First-principles data

formula, symmetry, case, expt., functional, remark, result
Ga4P3As, P2221, "Ge substituting for As, 1 in 4", -, HSE, doubtful: it includes the strain energy of another functional's geometry, substitutional energy 1.92 eV
Bi2Se2ClI, "P3m1, no. 156", "Ti substitutional on Bi (Ti_Bi) (6-fold site), 1 of 8 replaced", -, r2SCAN+D3(BJ)-ATM, -, total spin magnetic moment of the cell 1 μ_B; maximum spin magnetic moment on a single atom 0.899 μ_B
Mo4TiS8Se2, -, 2D sheet, -, GGA-PBEsol, doubtful, conduction band minimum below the vacuum level 5.62 eV
Al6NiCo5, "P2/m, no. 10", "(100) slab, 18.0 Å thick film", -, SG4, -, calculated electronic band gap 0.00 eV
Au3Ag6In2, -, "(001) film, about 10 Å thick (on the ordered crystal's own axes), with Co for the outermost Ag", -, GGA-PBEsol, -, mean NN distance 2.607 Å; distance between the outermost atomic planes 7.791 Å; nearest-neighbour separation between a substitutional atom and the host film 2.544 Å
Al2Ag2Ba, "P4/nmm, no. 129", "(100) slab, 6.9 Å thick film", -, WC, doubtful: it includes the strain energy of another functional's geometry, surface energy per unit area 0.91 J/m^2
ScLa3H4I8, "Imm2, no. 44", -, -, r2SCAN+D3(BJ), doubtful, CBM effective mass 1.14 m_e
rock-salt SnSe, "Fm-3m, no. 225", "(110) slab, 14.7 Å thick film", SnSe (Pnma): work function 3.9 eV, MS1, -, vacuum work function 4.17 eV